{"formula": "Si3CGe2", "sg": "Imm2, No. 44", "case": "(100) slab, 3.6 Å thin film", "xc": "LDA", "computed Eg (direct) [eV]": 1.249}